Computed values

Hg2Ge (Fm-3m) by DFT (LDA) → heat of formation 0.2 eV per atom
PbTiS3 (Amm2) by MACE-MPA-0 (machine-learned potential) → heat of formation -0.8 eV per atom
Sr2TiNbO6 (I4/m) by DFT (PBE) → heat of formation -3.0 eV per atom
MoSbBr (P-6m2) by DFT (PBE) (remark: doubtful: it includes the strain energy of another functional's geometry) → heat of formation 0.1 eV per atom
CuNi2O3 (P-3m1) by WC (remark: doubtful: it includes the strain energy of another functional's geometry) → heat of formation -0.5 eV per atom
Hf2TiVO8 (Pm) by DFT (r2SCAN) (remark: doubtful: it includes the strain energy of another functional's geometry) → heat of formation -3.3 eV per atom
BaSc2Si2O8 (P-3c1) by DFT (PBE) → heat of formation -3.1 eV per atom
CO2 (P6422) by MACE-MPA-0 (machine-learned potential) → heat of formation -0.7 eV per atom
In2Ga2PAs3 (R3m) by DFT (LDA) → heat of formation -0.3 eV per atom
cinnabar cadmium telluride by MACE-MPA-0 (machine-learned potential) → heat of formation -0.4 eV per atom [experimental value: CdTe (zincblende, F-43m): formation enthalpy -22.1 kcal/mol]
Gd6CdSi2Te14 (P3) by PBE+U → heat of formation -1.2 eV per atom
CoVCrO4 (Imma) by PBE+U → heat of formation -2.2 eV per atom
NaBiTe2 (I41/amd) by MACE-MPA-0 (machine-learned potential) → heat of formation -0.5 eV per atom
SnGeSSe, two-dimensional crystal by DFT (PBEsol) → heat of formation -0.2 eV per atom
WSeTe (P3m1) by PBE+D3(BJ) → heat of formation -0.3 eV per atom
MnNbBi2 (P-3m1) by PET-OMat-S (machine-learned potential) → heat of formation 0.3 eV per atom